Calculated properties

Formula; Symmetry; Case; Functional; Result
Bi2AsTe; R-3m, rhombohedral; neutral arsenic-on-bismuth antisite, 32-atom cell; r²SCAN; mean outward NN displacement Δr around the defect -0.238 Å
HgZn2S2Se; R3m, rhombohedral; neutral sulfur vacancy defect (next to 1 Hg and 3 Zn), 24-atom cell; r²SCAN; "mean outward NN displacement Δr around the defect -0.149 Å; largest atomic shift in the host crystal 1.734 Å"
Ge7SSe2Te4; Cm; neutral Ge-on-Se antisite (3-fold site), 42-atom cell; r²SCAN; "mean outward NN displacement Δr around the defect -0.181 Å; largest atomic shift in the host crystal 0.511 Å"
Sn5Si7; Pmm2, orthorhombic; neutral silicon vacancy defect (site 3 of 7), 24-atom cell; r²SCAN; "mean outward NN displacement Δr around the defect -0.153 Å; largest atomic shift in the host crystal 0.313 Å"